DFT results

| Crystal | Symmetry | System | Functional | Remark | Isotropic component of the phosphorus-31 hyperfine tensor [MHz] | Dipolar ³¹P hyperfine coupling T (A∥ = A_iso + 2T) [MHz] |
|---|---|---|---|---|---|---|
| zinc-blende GaP | F-43m | P on Ga's site, charge +1, spin 1/2, about C3v symmetry, nucleus: P with 3 Ga at 2.34 to 2.35 Å and 1 P at 2.57 Å, with the most spin | PBEsol on HSE06 geometries | the isotropic part lacks core polarization; in a test radical the isotropic part was over 25% off the all-electron value | 519 | 105 |